Computed values

Formula, Space group, System, Method, Remark, Result
orthorhombic Ba₂SnTe₅, Pnma, -, r2SCAN+rVV10, -, formation energy -1.18 eV/atom
Zn2Si2SbAs3, C2, -, "the study of doping limits (r2SCAN+rVV10, against HSE06's band edges)", -, "upper limit of the Fermi level under n-type doping, measured down from the CBM 0.49 eV; p-type doping limit above the VBM -0.33 eV; min(n-type doping limit below CBM, p-type doping limit above VBM) -0.33 eV"
hexagonal SrPd₂Ga₃, P6/mmm, (101̄0) surface plane, DFT (r2SCAN), "on the SrGa side of (10−10), S nearest to Sr, H to Ga", H₂S dissociation barrier relative to the adsorbed molecule at the r2SCAN level 0.00 eV; r2SCAN TS energy for H₂S dissociation relative to the gas-phase molecule and clean surface -0.575 eV
cubic MgSi₂₃, Pm3̄n, -, DFT (r2SCAN), -, V/N 22.1 Å³/atom
trigonal GdAl₂Ge₂, P3̄m1, -, DFT (r2SCAN), the magnetic order is undecided, net spin moment 1.43 Bohr magnetons per atom
monoclinic Mg₃Nb₂O₈, C2/m, -, DFT (r2SCAN), -, volumetric mass density 3.77 g cm⁻³; formation energy with respect to competing phases 179 meV per atom; cohesion energy 5.95 eV/atom
orthorhombic HfZrN, Pmn2₁, (103) surface plane, DFT (r2SCAN), -, surface energy 2.40 J/m²
monoclinic K₂Bi₈Se₁₃, C2/m, (201̄) surface plane, DFT (r2SCAN), -, "r2SCAN E_ads(H₂, molecular) -0.10 eV"
orthorhombic Na₂Zn₃, Immm, (011) surface plane, DFT (r2SCAN), -, E_vac − EF 3.11 eV
cubic Mn₃Co₈Si₅, Pm3̄m, -, DFT (r2SCAN), -, K0 238 GPa
Al4TiO8, C2/m, -, hybrid DFT (HSE06), -, calculated band gap Eg 4.26 eV
ScAu2In, Fm-3m, (211) surface, r2SCAN+rVV10, -, E_vac − EF 4.10 eV